First-principles data

[DFT-LDA] F₂Ge in P2₁2₁2₁, -4.5% biaxial strain in the (100) plane: calculated band gap = 3.90 eV
[hybrid DFT (HSE06)] Ge₂HfO₆Ti in Pmm2: calculated band gap = 2.61 eV
[DFT-LDA] CdHg₅Te₆ in C2: calculated band gap = 0.32 eV
[DFT (PBEsol)] A-type Lu₂O₃, on the lattice of Y2O3: calculated band gap = 3.70 eV [expt.: unstrained Lu2O3 (cubic, Ia-3): band gap = 5.8 eV]
[DFT (r2SCAN)] CdPb₃S₆Sn₂ in Cmmm: calculated band gap = 0.00 eV
[HSE06@PBE] GeO₄Si in C2, -4.5% uniaxial strain along [001], other dimensions held: calculated band gap = 6.23 eV
[GW (G₀W₀@PBE)] In3AlN4 in Cmmm: calculated band gap = 0.82 eV
[HSE06@PBE] In2GaAlS6 in P-6m2: calculated band gap = 1.02 eV